Relaxed structures from a DFT study of the reaction H2* → 2 H* on Rh(111) precovered with 2.5 (MeCp) per nm²

They can include metastable forms and reference structures, such as a clean host or a free molecule. Learned potentials proposed many of the starting structures, and made any amorphous part.

A slab (C24H28Rh100), relaxed in rev-vdW-DF2 with the first 50 atoms held:
152
Lattice="13.4753 0 0 -6.7377 11.67 0 0 0 25" pbc="T T F"
Rh 0 1.556 6
Rh 2.695 1.556 6
Rh 5.39 1.556 6
Rh 8.085 1.556 6
Rh 10.78 1.556 6
Rh -1.347 3.89 6
Rh 1.348 3.89 6
Rh 4.043 3.89 6
Rh 6.738 3.89 6
Rh 9.433 3.89 6
Rh -2.695 6.224 6
Rh 0 6.224 6
Rh 2.695 6.224 6
Rh 5.39 6.224 6
Rh 8.085 6.224 6
Rh -4.043 8.558 6
Rh -1.347 8.558 6
Rh 1.348 8.558 6
Rh 4.043 8.558 6
Rh 6.738 8.558 6
Rh -5.39 10.892 6
Rh -2.695 10.892 6
Rh 0 10.892 6
Rh 2.695 10.892 6
Rh 5.39 10.892 6
Rh 1.348 0.778 8.2
Rh 4.043 0.778 8.2
Rh 6.738 0.778 8.2
Rh 9.433 0.778 8.2
Rh 12.128 0.778 8.2
Rh 0 3.112 8.2
Rh 2.695 3.112 8.2
Rh 5.39 3.112 8.2
Rh 8.085 3.112 8.2
Rh 10.78 3.112 8.2
Rh -1.347 5.446 8.2
Rh 1.348 5.446 8.2
Rh 4.043 5.446 8.2
Rh 6.738 5.446 8.2
Rh 9.433 5.446 8.2
Rh -2.695 7.78 8.2
Rh 0 7.78 8.2
Rh 2.695 7.78 8.2
Rh 5.39 7.78 8.2
Rh 8.085 7.78 8.2
Rh -4.043 10.114 8.2
Rh -1.347 10.114 8.2
Rh 1.348 10.114 8.2
Rh 4.043 10.114 8.2
Rh 6.738 10.114 8.2
Rh 4.036 11.665 10.339
Rh 0 0.009 10.371
Rh 2.694 0.013 10.357
Rh 5.384 0.017 10.371
Rh 8.079 0.017 10.366
Rh -1.334 2.329 10.361
Rh 1.348 2.338 10.378
Rh 4.041 2.328 10.397
Rh 6.734 2.335 10.375
Rh 9.42 2.339 10.369
Rh 0.018 4.666 10.363
Rh 2.687 4.677 10.428
Rh 5.386 4.654 10.362
Rh 8.074 4.676 10.39
Rh 10.777 4.668 10.365
Rh -4.044 7.003 10.369
Rh -1.344 6.995 10.358
Rh 1.358 7.004 10.376
Rh 4.036 6.994 10.388
Rh 6.752 6.985 10.373
Rh -5.372 9.331 10.378
Rh -2.703 9.339 10.372
Rh 0.007 9.336 10.378
Rh 2.695 9.327 10.363
Rh 5.395 9.324 10.362
Rh 10.771 1.532 12.495
Rh -1.368 3.899 12.493
Rh 4.041 3.907 12.506
Rh 9.457 3.874 12.491
Rh -0.014 6.221 12.502
Rh 5.411 6.214 12.509
Rh -1.341 8.581 12.5
Rh 6.714 8.566 12.499
Rh -5.401 10.874 12.502
Rh -2.717 10.899 12.51
Rh -0.014 10.882 12.492
Rh 2.71 10.914 12.501
Rh 5.372 10.879 12.506
Rh 2.671 1.532 12.607
Rh 6.721 3.89 12.602
Rh -2.673 6.221 12.567
Rh 4.058 8.57 12.588
Rh -0.05 1.521 12.703
Rh 5.375 1.536 12.746
Rh 8.099 1.549 12.695
Rh 1.327 3.879 12.706
Rh 8.093 6.232 12.729
Rh -4.034 8.583 12.734
Rh 1.328 8.587 12.683
Rh 2.701 6.231 12.779
C 2.103 1.78 14.634
C 6.742 3.323 14.637
C -3.047 6.485 14.611
C 3.545 8.387 14.626
C 7.536 1.087 14.726
C 0.749 1.189 14.695
C 5.588 2.398 14.728
C 7.945 2.462 14.677
C 1.894 3.245 14.689
C 0.48 3.518 14.711
C 9.065 5.921 14.689
C 1.214 7.933 14.724
C -3.213 7.952 14.686
C 2.193 8.984 14.654
C 6.055 1.034 14.785
C -0.243 2.229 14.755
C 1.944 6.651 14.782
C 3.355 6.923 14.782
C 8.117 6.998 14.763
C -4.612 8.278 14.8
H 8.913 2.808 15.044
H 5.358 6.139 14.961
H 2.021 10.004 14.999
H 0.565 0.184 15.072
H 4.633 2.718 15.146
H 2.647 3.915 15.101
H 0.023 4.422 15.119
H 8.881 4.921 15.076
H -2.222 6 15.147
H 0.21 8.046 15.137
H -2.419 8.61 15.05
H 8.146 0.29 15.155
H 2.902 1.33 15.232
H 11.219 2.896 15.172
H 6.721 4.255 15.213
H 7.136 6.922 15.232
H 4.361 8.878 15.172
H 11.445 1.13 15.289
H 1.509 5.774 15.259
H 7.297 9.68 15.287
H -0.895 10.611 15.264
H -2.425 11.506 15.302
H -4.524 10.335 15.449
C 11.921 2.104 15.481
C 4.391 6.106 15.496
C -1.352 11.579 15.529
H 4.11 5.05 15.589
C -5.146 9.44 15.588
H 4.553 6.513 16.513
H 5.503 0.058 16.62
H 12.089 2.2 16.571
H -5.153 9.188 16.666
